Calculated properties

Compound; System; Functional; Remark; Result
the aqueous reaction H2O2 + SiH(OH)2(GeH3) → H2O + SiH(OH)2(OGeH3); undissociated molecules at 1 mol/L in pure water, no explicit solvent; DLPNO-CCSD(T)/CBS//B3LYP-D4 plus ωB97M-V/SMD solvation; checked against only a few measurements; ΔG of reaction (25 °C) -481.9 kJ mol⁻¹
Ge(OH)3(OGe(OH)3) → Ge(OH)3(OC(O)(CH3)) step in water (CH3COOH consumed, Ge(OH)4 produced); undissociated molecules at 1 mol/L in pure water, no explicit solvent; PBE0-D3(BJ)/SMD//B3LYP-D4; checked against only a few measurements; ΔG of reaction (25 °C) 6.3 kJ mol⁻¹
reaction of Ge(OH)3(OGeF(OH)2) with HF in water to yield GeF2(OH)2 and Ge(OH)4; undissociated molecules at 1 mol/L in pure water, no explicit solvent; ωB97M-V/SMD//B3LYP-D4; "checked against only a few measurements; the continuum hydrates HF too weakly"; "ΔG of reaction (25 °C) -21.6 kJ mol⁻¹; electronic reaction energy -10.3 kJ mol⁻¹"
conversion of NH3 and Si(OH)(SiH3)3 to Si(OH)(NH2)(SiH3)2 and SiH4 in an aqueous medium; undissociated molecules at 1 mol/L in pure water, no explicit solvent; DLPNO-CCSD(T)/CBS//B3LYP-D4 plus ωB97M-V/SMD solvation; checked against only a few measurements; ΔG of reaction (25 °C) -54.9 kJ mol⁻¹